First-principles data

According to WC, In4Sn3O12 (space group P1, #1) has a theoretical band gap of 1.06 eV. When In4Sn3O12 (phase not stated) is measured, the optical gap is 3.5 eV (film, 1e+21 carriers per cm³, 298 K, rough value, sputtered at room temperature, degenerate n-type, optical transmission). At the rVV10 level, the point defect Sb_Se (next to 2 Hf and 1 Ti) in Hf3TiS5Se3 (space group Cm, #8) (1/9 substitution) (remark: doubtful: it relaxed to a cell whose proportions differ from the given one's by over 8%) shows a substitution energy of 2.28 eV. At the DFT-r2SCAN level, Nb substituting for W in D019 WIr3 (space group P63/mmc) (1 in 6) shows a density of states within about 0.4 eV of the Fermi level of 0.497 states/eV per atom. At the DD-RSH-CAM level, the point defect Li_Si in Ba3SiO5 (space group I4/mcm, #140) (1/4 substitution) shows a theoretical widest gap near the Fermi level of 2.308 eV, a theoretical gap between filled and empty levels of 0.000 eV, a net spin moment of the cell of 1 μB and a largest spin moment on one atom of 0.513 μB. At the SevenNet-0 (machine-learned potential) level, the point defect Rh_Au[0] in RhAuCu2 (space group P4/mmm, #123) (relative to the pure elements, supercell of 32 atoms) shows a formation energy of 0.29 eV. At the DFT-HSE06 level, Cd substituting for In in AgInSe2 (space group R-3m) (1 in 7) shows a density of states within about 0.4 eV of the Fermi level of 0.291 states/eV per atom. At the DFT-r2SCAN level, the (100) facet of NiBi (space group Cmcm, #63) (slab thickness = 5.5 Å) (remark: doubtful) shows a density of states within about 0.2 eV of the Fermi level of 0.496 states/eV per atom. At the DFT-r2SCAN level, the point defect Pt_Cu in VAu6Cu (space group Pmmm, #47) (1/4 substitution) shows a net spin moment of the cell of 0.000 μB and a largest spin moment on one atom of 2.759 μB. According to DFT-r2SCAN, SrPt4Ga2 (space group P42/mnm, #136) has a lattice constant a of 7.870 Å and a lattice constant c of 4.001 Å. At the DFT-HSE06 level, the (110) facet of Ir4Ni5 (space group I4/mmm, #139) (slab thickness = 16.5 Å) shows a density of states within about 0.2 eV of the Fermi level of 0.949 states/eV per atom. According to DFT-PBEsol, a (100) film of Nb3W4Mo4 (about 14 Å thick (on the ordered crystal's own axes), with Ta for the outermost W) has a mean distance to the nearest neighbour of 2.712 Å, a height between the outermost atoms of 12.85 Å and a distance from a replaced site to the nearest atom of the rest of the film of 2.676 Å. At the DFT-HSE06 level, the (010) surface of PdNi3 (space group C2/m) (3.9 Å film) (remark: doubtful: it includes the strain energy of another functional's geometry) shows a surface energy of 1.66 J/m2.